Calculated properties

[DD-RSH-CAM] rubidium perchlorate (Pnma): calculated band gap by DD-RSH-CAM = 11.59 eV
[r²SCAN] MnLiS2(201) slab (C2/m): surface energy = 0.47 J/m²
[HSE] Ag3CrF6 (C2/c): calculated least direct gap = 3.08 eV
[r²SCAN] TaPO5 (P-4m2): density = 4.94 g/cm³, energy above competing phases = 180 meV/atom, cohesive energy = 6.28 eV/atom
[r²SCAN] Ru2Cr2La3SrO12 (P1): density = 6.91 g/cm³, energy above competing phases = 15 meV/atom, cohesive energy = 6.06 eV/atom
[r²SCAN] Sn2Zn2As3N (C2): volume = 21.7 Å³ per atom
[r²SCAN] CsLiMg3(BF4)8 (P-3): volume = 15.7 Å³ per atom
[HSE] PtMg2O4 (P1): calculated least direct gap = 2.75 eV, calculated band gap with spin-orbit coupling = 2.72 eV